DFT results

Cu in hcp Ru at the symmetric tilt grain boundary with boundary plane (10$\bar{1}$3) and rotation axis [1$\bar{2}$10], replacing Ru at the most open boundary site, coverage of one solute atom per 0.67 nm² by r2SCAN (remark: this method missed its lab check) → segregation energy from a substitutional site in bulk Ru (negative if bound) -0.28 eV